Simulation summary

| Compound | Space group | Method | Result | observed |
|---|---|---|---|---|
| CrVO$_4$ | #65 | r²SCAN+U | volumetric mass density 4.78 g cm⁻³; decomposition energy ΔE$_d$ (compound minus competing phases) 83 meV per atom; DOS at the Fermi level 0.27 per eV per atom | - |
| VNi | #123 | r²SCAN | volumetric mass density 7.86 g cm⁻³; decomposition energy ΔE$_d$ (compound minus competing phases) 22 meV per atom; E$_{coh}$ 4.84 eV atom⁻¹; DOS at the Fermi level 0.86 per eV per atom | - |
| K$_2$NaAlP$_2$ | #72 | r²SCAN | volumetric mass density 2.09 g cm⁻³; decomposition energy ΔE$_d$ (compound minus competing phases) -62 meV per atom; E$_{coh}$ 2.90 eV atom⁻¹ | K2NaAlP2 (phase not stated): density 2.1 g/cm³ (orthorhombic, X-ray density) |
| Al2Cu4Ce | #139 | r²SCAN | volumetric mass density 7.00 g cm⁻³; decomposition energy ΔE$_d$ (compound minus competing phases) 24 meV per atom; E$_{coh}$ 4.14 eV atom⁻¹; DOS at the Fermi level 0.57 per eV per atom | - |
| Y$_2$SiS | #141 | r²SCAN+rVV10 | volumetric mass density 4.29 g cm⁻³; decomposition energy ΔE$_d$ (compound minus competing phases) 22 meV per atom; E$_{coh}$ 5.79 eV atom⁻¹; DOS at the Fermi level 0.16 per eV per atom | - |
| Bi$_2$TeS$_2$ | #166 | r²SCAN+rVV10 | volumetric mass density 7.00 g cm⁻³; decomposition energy ΔE$_d$ (compound minus competing phases) 87 meV per atom; E$_{coh}$ 3.06 eV atom⁻¹ | - |
| Mo$_4$Co$_2$C | #227 | r²SCAN | volumetric mass density 9.60 g cm⁻³; decomposition energy ΔE$_d$ (compound minus competing phases) 47 meV per atom; E$_{coh}$ 5.67 eV atom⁻¹; DOS at the Fermi level 0.52 per eV per atom | - |
| forsterite (Mg$_2$SiO$_4$) | - | r²SCAN | volumetric mass density 3.23 g cm⁻³; decomposition energy ΔE$_d$ (compound minus competing phases) -28 meV per atom; E$_{coh}$ 5.86 eV atom⁻¹ | density 3.224 g/cm³ (olivine, single crystal, 298 K, bulk density of crystal) |
| RuHfSr2O6 | #87 | r²SCAN | volumetric mass density 7.10 g cm⁻³; decomposition energy ΔE$_d$ (compound minus competing phases) 8 meV per atom; E$_{coh}$ 6.17 eV atom⁻¹; DOS at the Fermi level 0.28 per eV per atom | - |
| Sr$_2$Bi$_2$Se$_5$ | #164 | r²SCAN+rVV10 | volumetric mass density 6.15 g cm⁻³; decomposition energy ΔE$_d$ (compound minus competing phases) 36 meV per atom; E$_{coh}$ 3.77 eV atom⁻¹ | - |
| ordered Mg$_{0.25}$Cd$_{0.75}$Te | #38 | r²SCAN+rVV10 | volumetric mass density 5.28 g cm⁻³; decomposition energy ΔE$_d$ (compound minus competing phases) 2 meV per atom; E$_{coh}$ 2.62 eV atom⁻¹ | - |
| LiH3As2O7 | C2/m | r²SCAN | volumetric mass density 3.38 g cm⁻³; decomposition energy ΔE$_d$ (compound minus competing phases) -13 meV per atom; E$_{coh}$ 4.00 eV atom⁻¹ | - |
| MgFeIr | #99 | r²SCAN | volumetric mass density 10.55 g cm⁻³; decomposition energy ΔE$_d$ (compound minus competing phases) 117 meV per atom; E$_{coh}$ 4.67 eV atom⁻¹; DOS at the Fermi level 0.31 per eV per atom | - |
| CsCl-type MgO | - | r²SCAN | volumetric mass density 3.71 g cm⁻³; decomposition energy ΔE$_d$ (compound minus competing phases) 810 meV per atom; E$_{coh}$ 4.44 eV atom⁻¹ | MgO (Fm-3m): cohesive energy 1000 kJ/mol (not a direct heat of vaporisation); MgO (periclase, Fm-3m): density 3.6 g/cm³ (specific gravity) |
| NbNi$_5$ | #216 | r²SCAN | volumetric mass density 9.21 g cm⁻³; decomposition energy ΔE$_d$ (compound minus competing phases) 11 meV per atom; E$_{coh}$ 5.13 eV atom⁻¹; DOS at the Fermi level 0.59 per eV per atom | - |
| CuNbO$_3$F | #2 | r²SCAN | volumetric mass density 4.95 g cm⁻³; decomposition energy ΔE$_d$ (compound minus competing phases) 27 meV per atom; E$_{coh}$ 5.58 eV atom⁻¹ | - |
| AuSr2N | #63 | r²SCAN | volumetric mass density 6.82 g cm⁻³; decomposition energy ΔE$_d$ (compound minus competing phases) 3 meV per atom; E$_{coh}$ 3.70 eV atom⁻¹; DOS at the Fermi level 0.08 per eV per atom | - |
| Li4Sr3Ge2N6 | C2/m | r²SCAN | volumetric mass density 4.46 g cm⁻³; decomposition energy ΔE$_d$ (compound minus competing phases) -14 meV per atom; E$_{coh}$ 3.94 eV atom⁻¹ | - |
| YFe$_8$Ga$_4$ | #139 | r²SCAN | volumetric mass density 7.41 g cm⁻³; decomposition energy ΔE$_d$ (compound minus competing phases) 112 meV per atom; E$_{coh}$ 4.21 eV atom⁻¹; DOS at the Fermi level 0.54 per eV per atom | - |
| RbInBr2 | R-3m | r²SCAN+rVV10 | volumetric mass density 3.95 g cm⁻³; decomposition energy ΔE$_d$ (compound minus competing phases) 61 meV per atom; E$_{coh}$ 2.92 eV atom⁻¹ | - |
| HgAs2O6 | P-31m | r²SCAN | volumetric mass density 7.16 g cm⁻³; decomposition energy ΔE$_d$ (compound minus competing phases) -55 meV per atom; E$_{coh}$ 3.72 eV atom⁻¹ | - |
| CsCdAs | #129 | r²SCAN+rVV10 | volumetric mass density 5.75 g cm⁻³; decomposition energy ΔE$_d$ (compound minus competing phases) -88 meV per atom; E$_{coh}$ 2.29 eV atom⁻¹ | - |
| perovskite LuNiO$_3$ | #62 | r²SCAN | volumetric mass density 9.17 g cm⁻³; decomposition energy ΔE$_d$ (compound minus competing phases) -26 meV per atom; E$_{coh}$ 6.00 eV atom⁻¹ | - |
| Ba$_3$LaH$_8$ | #221 | r²SCAN | volumetric mass density 4.04 g cm⁻³; decomposition energy ΔE$_d$ (compound minus competing phases) 52 meV per atom; E$_{coh}$ 3.00 eV atom⁻¹; DOS at the Fermi level 0.24 per eV per atom | - |
| Na$_2$BaSi$_2$O$_6$ | #4 | r²SCAN | volumetric mass density 3.60 g cm⁻³; decomposition energy ΔE$_d$ (compound minus competing phases) 8 meV per atom; E$_{coh}$ 5.64 eV atom⁻¹ | - |
| LiBiF$_4$ | #88 | r²SCAN+rVV10 | volumetric mass density 6.31 g cm⁻³; decomposition energy ΔE$_d$ (compound minus competing phases) 11 meV per atom; E$_{coh}$ 4.12 eV atom⁻¹ | - |
| CuZn$_2$AlTe$_4$ | #121 | r²SCAN | volumetric mass density 5.43 g cm⁻³; decomposition energy ΔE$_d$ (compound minus competing phases) 0 meV per atom; E$_{coh}$ 2.94 eV atom⁻¹ | - |
| ThCr2Si2-type KNi$_2$Se$_2$ | - | r²SCAN | volumetric mass density 5.17 g cm⁻³; decomposition energy ΔE$_d$ (compound minus competing phases) 40 meV per atom; E$_{coh}$ 3.67 eV atom⁻¹; DOS at the Fermi level 0.55 per eV per atom | - |
| Na$_4$FeAl$_3$O$_8$ | #1 | r²SCAN | volumetric mass density 2.94 g cm⁻³; decomposition energy ΔE$_d$ (compound minus competing phases) 23 meV per atom; E$_{coh}$ 5.19 eV atom⁻¹ | - |
| LiMgPdSn-type VFeCoSi | - | r²SCAN | volumetric mass density 7.27 g cm⁻³; decomposition energy ΔE$_d$ (compound minus competing phases) 33 meV per atom; E$_{coh}$ 5.10 eV atom⁻¹; DOS at the Fermi level 0.29 per eV per atom | - |
| B20 CrGe | - | PBEsol | volumetric mass density 7.97 g cm⁻³; decomposition energy ΔE$_d$ (compound minus competing phases) 65 meV per atom; DOS at the Fermi level 0.97 per eV per atom | - |
| beta-Sr$_2$CrO$_4$ | #33 | r²SCAN+U | volumetric mass density 4.70 g cm⁻³; decomposition energy ΔE$_d$ (compound minus competing phases) -13 meV per atom | - |